Simulation summary

formula	space group	system	theory	result
Ca₃In₃RuSn₂	P6̄2m	99Ru Mössbauer resonance	r2SCAN	ruthenium isomer shift referenced to metallic ruthenium -0.48 mm/s; Ru Mössbauer quadrupole coupling constant e²qQ 0.07 mm/s; EFG V_zz (Ru) 0.92 ×10²¹ V/m²; asymmetry parameter of the electric field gradient at Ru 0.02
Y2RuRh	Fm-3m	99Ru Mössbauer spectrum	r2SCAN	ruthenium isomer shift referenced to metallic ruthenium -0.23 mm/s; Ru Mössbauer quadrupole coupling constant e²qQ 0.00 mm/s
Nd2Ru2O7	Fd-3m	99Ru Mössbauer spectrum	r2SCAN	ruthenium isomer shift referenced to metallic ruthenium -0.31 mm/s; Ru Mössbauer quadrupole coupling constant e²qQ -1.35 mm/s; EFG V_zz (Ru) -17.4 ×10²¹ V/m²; asymmetry parameter of the electric field gradient at Ru 0.04
SrRuAs2	P4/nmm	99Ru Mössbauer spectrum	r2SCAN	ruthenium isomer shift referenced to metallic ruthenium -0.49 mm/s; Ru Mössbauer quadrupole coupling constant e²qQ 0.37 mm/s; EFG V_zz (Ru) 4.83 ×10²¹ V/m²; asymmetry parameter of the electric field gradient at Ru 0.00
B₂RuW₂	Pnnm	99Ru Mössbauer resonance	r2SCAN	ruthenium isomer shift referenced to metallic ruthenium -0.20 mm/s; Ru Mössbauer quadrupole coupling constant e²qQ 0.53 mm/s; EFG V_zz (Ru) 6.90 ×10²¹ V/m²; asymmetry parameter of the electric field gradient at Ru 0.44
CoMn₄Ru	Cmmm	99Ru Mössbauer resonance	r2SCAN	ruthenium isomer shift referenced to metallic ruthenium -0.03 mm/s; Ru Mössbauer quadrupole coupling constant e²qQ 0.13 mm/s; EFG V_zz (Ru) 1.67 ×10²¹ V/m²; asymmetry parameter of the electric field gradient at Ru 0.74
MnGaRuO6	P42nm	99Ru Mössbauer spectrum	r2SCAN	ruthenium isomer shift referenced to metallic ruthenium 0.06 mm/s; Ru Mössbauer quadrupole coupling constant e²qQ 0.33 mm/s; EFG V_zz (Ru) 4.20 ×10²¹ V/m²; asymmetry parameter of the electric field gradient at Ru 0.14
CaY3Ru	C2/m	99Ru Mössbauer spectrum	r2SCAN	ruthenium isomer shift referenced to metallic ruthenium 0.22 mm/s; Ru Mössbauer quadrupole coupling constant e²qQ 0.49 mm/s; EFG V_zz (Ru) 6.28 ×10²¹ V/m²; asymmetry parameter of the electric field gradient at Ru 0.86
CaCoRuO6	P312	99Ru Mössbauer spectrum	r2SCAN	ruthenium isomer shift referenced to metallic ruthenium 0.43 mm/s; Ru Mössbauer quadrupole coupling constant e²qQ -0.46 mm/s; EFG V_zz (Ru) -5.89 ×10²¹ V/m²; asymmetry parameter of the electric field gradient at Ru 0.03
Pt₂RhRu	I4̄m2	99Ru Mössbauer resonance	r2SCAN	ruthenium isomer shift referenced to metallic ruthenium -0.30 mm/s; Ru Mössbauer quadrupole coupling constant e²qQ 0.06 mm/s; EFG V_zz (Ru) 0.84 ×10²¹ V/m²; asymmetry parameter of the electric field gradient at Ru 0.00
Ca₂Ni₃RuSi₄	P4̄m2	99Ru Mössbauer resonance	r2SCAN	ruthenium isomer shift referenced to metallic ruthenium -0.19 mm/s; Ru Mössbauer quadrupole coupling constant e²qQ 0.22 mm/s; EFG V_zz (Ru) 2.79 ×10²¹ V/m²; asymmetry parameter of the electric field gradient at Ru 0.00
CrRuV₂	Fm3̄m	99Ru Mössbauer resonance	r2SCAN	ruthenium isomer shift referenced to metallic ruthenium 0.25 mm/s; Ru Mössbauer quadrupole coupling constant e²qQ 0.00 mm/s